Calculated properties

* clean Al(111), ordered monolayer of the phosphonic acid C12H24F3O3P (R-PO(OH)2 → RPO3H* + ½ H2, R = 12,12,12-trifluorododecyl), 4.15 molecules per nm², 2 per cell: BEEF-vdW on rev-vdW-DF2 geometries (remark: not checked against measurements) WF of the uncoated surface 4.27 eV
* a-GaZnO (Ga:Zn = 1:1), O atom (bonded to 3 Ga and 1 Zn at 1.85 to 2.25 Å), defect-free, quenched sample 4: LAK on r²SCAN geometries (remark: such values missed their lab check; a learned potential made the glass) ¹⁷O quadrupole coupling C_Q (eQV_zz/h) 3.57 MHz
* anatase TiO2 (I41/amd), Ni on Ti's site, net spin 1 μB at charge -1 and 2 μB at charge -2: HSE (remark: a lower electronic state was found; such barriers missed their lab check, and real ones can be far lower) classical activation energy for electron capture at charge -1, from the CC diagram 0.20 eV, nonradiative electron capture barrier in the Marcus approximation, charge state -1 before capture 0.16 eV
* Zr on Se's site in free-standing monolayer 2H-WSe2: HSE (remark: a charge is only barely stable) preferred charge state when the Fermi level lies at the middle of the band gap 0.00 e, most positive thermodynamically stable charge 1 e, lower end of the range of stable charges 0.00 e
* otherwise Cl-passivated Ge(001)-(2×1) surface, band of the bend of GeH bonded to three Ge (2 modes per cell) at the reacting site after the step SiH4(g) → SiH3* + H* (at the two atoms of one dimer (bare Ge and bare Ge)), 2.6 nm² cell: GGA-PBEsol (remark: the product may have lower forms) intensity-weighted harmonic frequency ΣI_iω_i/ΣI_i 518 1/cm
* rearranged form of amorphous Si3N4 with NH2 and NH, then modified (added HF: 3.4 per nm²), recoil ejection of SiF(NH2) from the surface, kick along the outward normal to the group SiF(NH2) as a whole, which has 2 Si-N bonds to the surface and whose Si lies 2.02 Å below the highest atom, 1.16 nm² cell at 0 K: r²SCAN+rVV10 on r²SCAN geometries (remark: not checked against measurements; a learned potential made the glass) energy to remove a neutral SiF(NH2) fragment to infinity without any relaxation 8.89 eV
* Ru(0001) with 0.25 ML of O in hcp hollows, (2×2), band of the Ru-O stretch of O bonded to C and three Ru (2 modes per cell) at the reacting site after the step MeOH → OMe* + H* (MeOH dissociates at a bond to H), 1.0 nm² cell: r²SCAN+rVV10 (remark: such values missed their lab check in r2SCAN+rVV10; the product may have lower forms) harmonic wavenumber of the lowest mode in the band 332 1/cm, harmonic wave number of the uppermost mode in the band 341 1/cm
* a shorted capacitor of polar (Pca21) ZrO2 (001) between Ti-ended TiN(111) electrodes, 8 cation planes thick, rock-salt TiN strained to fit the film, abrupt single-domain model, polarization counted from cubic fluorite, with 1/2 O removed and 1/2 N added for each outermost cation at its top interface, polarized away from the top interface: RPBE on r²SCAN+rVV10 geometries (remark: the same calculation in HSE06 missed its lab check; a band edge is near the Fermi level in r2SCAN+rVV10, so carriers may spill into the film; electrons in the film probably pin an interface's barrier) electron Schottky barrier height with polarization pointing away from the interface 0.85 eV, Schottky barrier for electrons ΦBn (P toward the contact) 0.21 eV, hole Schottky barrier height with polarization pointing away from the interface 3.11 eV, hole barrier Φh at the interface with positive bound polarization charge 3.76 eV